[DD-RSH-CAM] Ag1 Al2 Na1 S4 (I-4): calculated electronic band gap = 4.46 eV
[r2SCAN+D3(BJ)] As4 O3 S1 (P1): calculated electronic band gap = 0.62 eV
[DFT-r2SCAN] Al3 Co4 Fe1 (P4/mmm), keeping the FeCo4Ga3 lattice: calculated electronic band gap = 0.00 eV
[HSEsol] N5 Nb4 (I4/m), +1.6% biaxial strain in (001), no Poisson relaxation: calculated electronic band gap = 0.00 eV
[LDA (VWN)] Ca4 Po3 Te1 (Pm-3m), +3.6% biaxial strain in (001), no Poisson relaxation: calculated electronic band gap = 1.48 eV
[MS0] rhombohedral KNbO3, biaxial ε∥ = +1.6%, (11-20) plane: calculated electronic band gap = 3.12 eV
[DFT-HSE06] Hf3 Mo1 N4 (I4/mmm): calculated electronic band gap = 0.00 eV
[DFT-PBEsol] F6 Pd1 Sn1 (R-3), +1.5% biaxial strain in (0001), no Poisson relaxation: calculated electronic band gap = 0.00 eV
[DD-r2SCANH] Be1 Na1 P1 (P63/mmc): calculated electronic band gap = 2.54 eV
[DFT-r2SCAN] Cu2 Hg1 S1 Se3 Ti1 (Cm): calculated electronic band gap = 0.31 eV
[r2SCAN+rVV10] Pt1 S1 Se1 (P3m1), under 6 GPa pressure: calculated electronic band gap = 0.00 eV
[TPSS] I6 Ru1 Zr1 (P31m): calculated electronic band gap = 1.21 eV
[DFT-PBEsol] Ba1 Cu2 Ge2 Lu1 (P-3m1): calculated electronic band gap = 0.00 eV
[PBE0] ordered Cs0.5K0.5Ga0.5In0.5Cl3 (R3): calculated electronic band gap = 3.26 eV
[HSE12s] Nb1 W3 (Pm-3n): calculated electronic band gap = 0.00 eV
[optB88-vdW] Mg4Bi2AsPO12 (Amm2), at 6 GPa: calculated electronic band gap = 3.80 eV
[DFT-HSE06] C4 Hf2 Nb1 Ti1 (Pmm2): calculated electronic band gap = 0.00 eV
[DFT-PBEsol] Ga7AlN5As3 (P3m1), -3% biaxial strain in the (0001) plane: calculated electronic band gap = 0.00 eV
[HISS] Co2HfSi2 (I4/mmm), +1% biaxial strain in the (110) plane: calculated electronic band gap = 0.00 eV
[DFT-r2SCAN] Al1 Ga2 P1 Sb2 (P3m1), uniaxial strain ∥ [1-100]: -1.5%: calculated electronic band gap = 0.00 eV
[DFT-HSE06] AlGeP (P3m1), on the lattice of AlSiP: calculated electronic band gap = 1.21 eV
[HSEsol] Mo3 S3 Se2 Te1 (Cm): calculated electronic band gap = 1.29 eV
[DFT-HSE06] O5 Sc2 Sr2 (C2/m): calculated electronic band gap = 4.94 eV
[LC-ωPBE] Au2HgGeS2Te2 (C2): calculated electronic band gap = 6.44 eV